First-principles data

HSE06 with spin–orbit coupling predicts that an Al0.25Ga0.75As/GaAs0.75P0.25 heterostructure (substrate: GaAs(001)) has a conduction band discontinuity ΔEc (positive if higher in GaAs0.75P0.25) of -0.041 eV, a valence band discontinuity ΔEv (positive if higher in Al0.25Ga0.75As) of -0.076 eV, a theoretical bandgap of Al0.25Ga0.75As of 1.623 eV and a theoretical bandgap of GaAs0.75P0.25 of 1.506 eV.

r2SCAN meta-GGA predicts that Be3Ni on an a-HfSiO4 substrate (remark: a learned potential made the glass; this method failed a lab check: effective work function on HfO₂) has an effective work function of 4.043 eV.

r2SCAN meta-GGA gives the Hf2Si/Si (110) interface, with Al segregated at the interface an interface energy per unit area of 0.94 J/m^2.

r2SCAN meta-GGA predicts that Co3Ti on an a-SiO2 substrate (remark: a learned potential made the glass) has an effective work function of 4.097 eV and a metal work function after separation from the dielectric of 3.858 eV.

r2SCAN+rVV10 with HSE06 band edges gives the rhombohedral B13C2 (01-12)/cubic CrN (100) interface (remark: this method failed a lab check: a barrier's change between two metals on one substrate) a barrier height ΦBn of 0.62 eV and a barrier height ΦBp of 1.00 eV.

r2SCAN+rVV10 with HSE06 band edges gives the α-Pt2Si (112)/CsCl-type TlCl (100) interface (remark: this method failed a lab check: a barrier's change between two metals on one substrate) a barrier height ΦBn of 1.28 eV and a barrier height ΦBp of 0.98 eV.

r2SCAN+rVV10 with HSE06 band edges predicts that the α-Zn2SiO4 (11-20)/ferroelectric orthorhombic ZrO2 (110) heterointerface has a valence band discontinuity ΔEv (positive if higher in Zn2SiO4) of -0.35 eV and a conduction band discontinuity ΔEc (positive if higher in Zn2SiO4) of -1.00 eV.

r2SCAN with HSE06 band edges gives HfMg on an a-HfO2 substrate (remark: a learned potential made the glass; doubtful) a barrier height ΦBp of 4.554 eV.

r2SCAN meta-GGA gives the α-FeSi2/AlGaAs2 (110) interface an interface energy per unit area of 1.80 J/m^2.

r2SCAN+rVV10 with HSE06 band edges gives the rhombohedral CaSnF6 (01-12)/layered LiNbO2 (0001) heterointerface a valence band discontinuity ΔEv (positive if higher in CaSnF6) of -6.45 eV and a conduction band discontinuity ΔEc (positive if higher in CaSnF6) of -0.84 eV.

r2SCAN with HSE06 band edges predicts that the RhSi/ZnTe (110) interface (remark: this method failed a lab check: a barrier's change between two contacts on one III–V crystal; this method failed a lab check: a barrier's change between two nitrides or other such compounds on Si or Ge) has a barrier height ΦBn of 1.14 eV and a barrier height ΦBp of 0.81 eV.

r2SCAN+rVV10 gives cubic HfO2 (111) on top of tetragonal ZrO2 (101) a work of separation of 3.02 J/m^2, a shortest interfacial contact distance of 2.07 Å and an interfacial dipole shift of 0.18 eV.

a dielectric-dependent hybrid with spin–orbit coupling predicts that K0.5Ag0.5NbO3/Sr0.5Pb0.5Ti0.25Ge0.75O3 on SrTiO3(001) (remark: this method failed a lab check: barrier for electrons) has a conduction band discontinuity ΔEc (positive if higher in Sr0.5Pb0.5Ti0.25Ge0.75O3) of 0.950 eV.

r2SCAN+rVV10 predicts that the MnP-structured PdSi (011)/Pd (111) interface has an interface spacing of 1.66 Å.

r2SCAN+rVV10 gives tetragonal SnO (001) on top of triclinic CaGe2O5 (010) a work of separation of 0.48 J/m^2, a shortest interfacial contact distance of 2.25 Å and an interfacial dipole shift of 0.04 eV.

r2SCAN+rVV10 with HSE06 band edges predicts that the 2D heterostructure SnSe2/CdPSe3 (remark: this method failed a lab check: barrier for holes) has a valence band discontinuity ΔEv (positive if higher in CdPSe3) of 0.262 eV.

a dielectric-dependent hybrid with spin–orbit coupling gives a β-Ga2O3/β-Al0.75Ga1.25O3 heterostructure (substrate: β-Al0.75Ga1.25O3(−201)) (remark: this method failed a lab check: barrier for holes) a valence band discontinuity ΔEv (positive if higher in β-Ga2O3) of 0.139 eV.

r2SCAN+rVV10 predicts that fcc Au (111) on top of orthorhombic Ru4Si3 (001) has a work of separation of 2.97 J/m^2, a shortest interfacial contact distance of 2.46 Å and a contact potential difference Φ(Au) − Φ(Ru4Si3) of 0.56 eV.

r2SCAN+rVV10 predicts that Pm-3m Ti3AlC(110) on Pnma CaSnO3(010) has a shortest interfacial contact distance of 1.80 Å and an interfacial dipole shift of 0.12 eV.

r2SCAN meta-GGA predicts that CoSn on an a-HfSiO4 substrate (remark: a learned potential made the glass) has a metal work function after separation from the dielectric of 4.367 eV and a work per unit area to separate the interface without relaxation of 0.194 J/m^2.

r2SCAN+rVV10 predicts that hexagonal Sr (0001) on top of cubic VN (100) has a work of separation of 1.47 J/m^2, a shortest interfacial contact distance of 2.55 Å and a contact potential difference Φ(Sr) − Φ(VN) of -0.84 eV.

r2SCAN meta-GGA predicts that crystalline AlW on amorphous HfO2 with 4.5 O/nm² between them (remark: a learned potential made the glass) has a metal work function after separation from the dielectric of 4.993 eV and a work per unit area to separate the interface without relaxation of 3.173 J/m^2.

r2SCAN+rVV10 predicts that the Ga2O3 (010) (β-gallia type)/Re (0001) interface has an interface spacing of 1.45 Å.

HSE06 hybrid DFT predicts that Cl interstitial at the NiGe(101)/Ge(111) interface (1.79×10¹⁴ per cm²) (remark: another sort of site lies lower; a coarse k-mesh; a lone dopant may differ; an idealized interface; the same calculation in r2SCAN failed its lab check) has a change in electron barrier height upon doping of 0.15 eV.